First-principles data

## aqueous In(OH)F(H$_{2}$O)-OIn(OH)$_{2}$(H$_{2}$O) + HF + H$_{3}$O⁺ reaction (In–O cleavage, In$_{2}$O$_{3}$ cluster model), microsolvated by 3 additional H2O, c(preassociated etchant) = 1 mol/L, entering ligand first adds to the metal center
ωB97M-V/C-PCM//B3LYP-D4 results
remark: this method missed its lab check; includes the metal's uptake of water; the metal may hold too few waters; forms with a further bridge, which can be much lower, were left out
Gibbs energy of the reactant complex relative to the separated reactants (25 °C): -108.8 kJ/mol
Gibbs energy of the first transition state relative to the separated reactants (In-F forms, 25 °C): -104.9 kJ/mol
Gibbs energy of the intermediate relative to the separated reactants (with the bond whole and a new group other than water on the metal, 25 °C): -152.4 kJ/mol
Gibbs energy of the second transition state relative to the separated reactants (In-O breaks, 25 °C): -109.1 kJ/mol
Gibbs energy of the product complex relative to the separated reactants (25 °C): -113.7 kJ/mol

## the aqueous cleavage of the Si-O bond of Si(CH3)2-O in the ring Si(CH3)2O(SiH2O)2 (a cluster model of a low-k organosilicate) by water, 3 further explicit waters, in pure water, direct path with no adduct
ωB97M-V/C-PCM//B3LYP-D4 results
remark: this method missed its lab check
Gibbs energy of the reactant complex relative to the separated reactants (25 °C): 31.2 kJ/mol
Gibbs energy of the transition state relative to the separated reactants (Si-O forms, Si-O breaks and 4 H transfers, 25 °C): 142.5 kJ/mol
Gibbs energy of the product complex relative to the separated reactants (25 °C): 12.0 kJ/mol

## the aqueous oxidation of the Ga-As bond of Ga(OH)2(H2O)-AsH2 (a cluster model of GaAs) by H2O2, 1 further explicit water, etchant at 1 mol/L, multistep oxidation
r²SCAN-D4/SMD//B3LYP-D4 results
remark: this method missed its lab check; includes the metal's uptake of water; the metal may hold too few waters
Gibbs energy of the reactant complex relative to the separated reactants (25 °C): -4.6 kJ/mol
Gibbs energy of the first transition state relative to the separated reactants (As-O forms, O-O breaks and 2 H transfers, 25 °C): 57.1 kJ/mol
Gibbs energy of the intermediate relative to the separated reactants (with the bond whole and no new group other than water on the metal after the oxidant has split, 25 °C): -281.2 kJ/mol
Gibbs energy of the product complex relative to the separated reactants (25 °C): -308.7 kJ/mol

## F⁻ attack on B(OH)F–OSi(OH)$_{3}$ with B–O bond rupture in water (molecular model of borosilicate glass), 3 added explicit waters, c(etchant) = 1 mol/L, along the associative path
PBE0-D3(BJ)/SMD//B3LYP-D4 results
remark: this method missed its lab check
Gibbs energy of the reactant complex relative to the separated reactants (25 °C): -11.9 kJ/mol
Gibbs energy of the first transition state relative to the separated reactants (B-F forms, 25 °C): 12.5 kJ/mol
Gibbs energy of the intermediate relative to the separated reactants (adduct, 25 °C): -31.4 kJ/mol
Gibbs energy of the product complex relative to the separated reactants (25 °C): -25.4 kJ/mol

## Si–N bond cleavage by aqueous HF$_{2}$⁻ in the silicon nitride cluster model Si(NHSiH$_{3}$)(OH)$_{2}$-NHSiH$_{3}$, 3 added explicit waters, c(etchant) = 1 mol/L, along the associative path
ωB97M-V/SMD//B3LYP-D4 results
remark: this method missed its lab check
Gibbs energy of the reactant complex relative to the separated reactants (25 °C): 10.4 kJ/mol
Gibbs energy of the first transition state relative to the separated reactants (Si-F forms, 25 °C): 54.4 kJ/mol
Gibbs energy of the intermediate relative to the separated reactants (adduct, 25 °C): 1.9 kJ/mol
Gibbs energy of the second transition state relative to the separated reactants (Si-N breaks, 25 °C): 5.4 kJ/mol
Gibbs energy of the product complex relative to the separated reactants (25 °C): -11.5 kJ/mol

## the aqueous cleavage of the Si-N bond of Si(NH2)3-NHCH3 (a cluster model of SiCN) by F⁻, 3 further explicit waters, etchant at 1 mol/L, associative path
r²SCAN-D4/SMD//B3LYP-D4 results
remark: this method missed its lab check
Gibbs energy of the reactant complex relative to the separated reactants (25 °C): 19.2 kJ/mol
Gibbs energy of the first transition state relative to the separated reactants (Si-F forms, 25 °C): 66.3 kJ/mol
Gibbs energy of the first intermediate relative to the separated reactants (adduct, 25 °C): 42.5 kJ/mol
Gibbs energy of the second intermediate relative to the separated reactants (adduct, 25 °C): 24.2 kJ/mol
Gibbs energy of the third transition state relative to the separated reactants (Si-N breaks, 25 °C): 47.7 kJ/mol
Gibbs energy of the product complex relative to the separated reactants (25 °C): -10.0 kJ/mol

## breaking of the Si-C bond by H2O attack on SiF$_{3}$-CH$_{3}$ (a molecular model of low-k organosilicate) in aqueous media, 4 additional explicit water molecules, pure water, associative mechanism
LC-ωPBE-D3(BJ)/SMD//B3LYP-D4 results
remark: this method missed its lab check
Gibbs energy of the reactant complex relative to the separated reactants (25 °C): 29.3 kJ/mol
Gibbs energy of the first transition state relative to the separated reactants (Si-O forms, 25 °C): 44.6 kJ/mol
Gibbs energy of the first intermediate relative to the separated reactants (adduct, 25 °C): 33.7 kJ/mol
Gibbs energy of the second transition state relative to the separated reactants (H transfer, 25 °C): 35.7 kJ/mol
Gibbs energy of the second intermediate relative to the separated reactants (adduct, 25 °C): 34.7 kJ/mol
Gibbs energy of the third transition state relative to the separated reactants (Si-C breaks and H transfer, 25 °C): 150.8 kJ/mol

## aqueous Ge(OH)$_{3}$-OGe(OH)$_{3}$ + HF reaction (Ge–O cleavage, GeO$_{2}$ cluster model), 3 added explicit waters, c(etchant) = 1 mol/L, along the associative path
r²SCAN-D4/SMD//B3LYP-D4 results
remark: this method missed its lab check
Gibbs energy of the reactant complex relative to the separated reactants (25 °C): 0.7 kJ/mol
Gibbs energy of the first transition state relative to the separated reactants (Ge-F forms, 25 °C): 22.2 kJ/mol
Gibbs energy of the first intermediate relative to the separated reactants (adduct, 25 °C): 6.8 kJ/mol
Gibbs energy of the second intermediate relative to the separated reactants (adduct, 25 °C): 2.0 kJ/mol
Gibbs energy of the third transition state relative to the separated reactants (Ge-O breaks, 25 °C): 16.0 kJ/mol
Gibbs energy of the product complex relative to the separated reactants (25 °C): -3.5 kJ/mol